formula, space group, system, theory, remark, result
HgSiN2, "R3m, no. 160", -, PBEsol, "doubtful: the average over energy may be far from the value at the Fermi level itself, and can even change the other way", N(E) within ~0.4 eV of EF 0.095 states/eV per atom
InAu2Bi, P-6m2, -, RPBE, -, N(E) within ~0.4 eV of EF 0.351 states/eV per atom
NbMoS4, "P-6m2, no. 187", -, LAK, doubtful, N(E) within ~0.4 eV of EF 0.347 states/eV per atom
Pt8Ge3Si5, Pm, "neutral Ge vacancy (next to 1 Ge, 6 Pt and 1 Si), 32-atom cell", PBE, -, N(E) within ~0.4 eV of EF 0.268 states/eV per atom
TiGeSi, "P2, no. 3", -, revPBE, -, N(E) within ~0.4 eV of EF 0.383 states/eV per atom
SrAlSn, "P6_3/mmc, no. 194", -, WC, -, N(E) within ~0.4 eV of EF 0.245 states/eV per atom
Sr2AgAuP2, "P-6m2, no. 187", "neutral P antisite on the Au site, 24 atoms per supercell", PBE, -, N(E) within ~0.4 eV of EF 0.167 states/eV per atom
In6PSb5, "P-3m1, no. 164", "Sn atom occupying a Sb lattice site (site 2 of 3), x_Sn = 6.67%", PBE, "doubtful: the k-mesh, or the interpolation on it, may be too coarse", N(E) within ~0.4 eV of EF 0.544 states/eV per atom
TiTaNbC3, I4mm, "neutral C vacancy (next to 1 Nb, 1 Ta and 4 Ti), 30-atom cell", PBE, -, N(E) within ~0.4 eV of EF 0.343 states/eV per atom
ordered Ga0.5Al0.5Bi, "P3m1, no. 156", +2% biaxial strain in the (0001) plane, RPBE, -, N(E) within ~0.4 eV of EF 0.074 states/eV per atom
Cu4TiP2As2, P4/mmm, "neutral As-on-Ti antisite, 36-atom cell", LDA, -, N(E) within ~0.4 eV of EF 0.534 states/eV per atom
ThPd2Si2, "I4/mmm, no. 139", -, LDA, -, N(E) within ~0.4 eV of EF 0.486 states/eV per atom
SnP3, R-3m, "neutral P interstitial, 32-atom cell", PBE, -, N(E) within ~0.4 eV of EF 0.256 states/eV per atom
LaRu3Si2, "P6/mmm, no. 191", "Sb atom occupying a Si lattice site, x_Sb = 16.7%", PBE, -, N(E) within ~0.4 eV of EF 0.739 states/eV per atom
TaMoSe2Te2, "P3m1, no. 156", +1.2% biaxial strain in the (0001) plane, PBE, -, N(E) within ~0.4 eV of EF 0.407 states/eV per atom
Si5C3Ge2, I-4m2, "In substituting for Si (site 3 of 3), 20% In", PBEsol, -, N(E) within ~0.4 eV of EF 0.159 states/eV per atom
FePtAs, "P-62m, no. 189", -, r2SCAN, -, N(E) within ~0.4 eV of EF 0.699 states/eV per atom; spin polarization near EF -49.61 %; maximum local spin moment 3.038 μB
Ni2AgTe4, "Fd-3m, no. 227", -, PBE, -, N(E) within ~0.4 eV of EF 0.619 states/eV per atom
Ta2Mo2CN3, "P3m1, no. 156", "neutral Mo vacancy (site 1 of 2), 32 atoms per supercell", PBEsol, -, N(E) within ~0.4 eV of EF 0.404 states/eV per atom
ordered TiSi0.5Ge0.5, "Pmmm, no. 47", -, PBE, -, N(E) within ~0.4 eV of EF 0.658 states/eV per atom
CuAl3, C2/m, "Si substituting for Al (next to 8 Al and 4 Cu), 1 in 27", RPBE, -, N(E) within ~0.4 eV of EF 0.335 states/eV per atom
ordered Hf0.5Zr0.5C, "R-3m, no. 166", "Ti atom occupying a Hf lattice site, 1 in every 7 substituted", r2SCAN, -, N(E) within ~0.4 eV of EF 0.140 states/eV per atom
MnB2 (manganese diboride), "P6/mmm, no. 191", "neutral Mn vacancy, 24 atoms per supercell", r2SCAN, not the ground state, N(E) within ~0.4 eV of EF 0.331 states/eV per atom; spin polarization near EF -0.46 %; total spin moment per cell 15.09 μB; maximum local spin moment 2.883 μB
YNi2Si2, "I4/mmm, no. 139", -, MS2, -, N(E) within ~0.4 eV of EF 0.593 states/eV per atom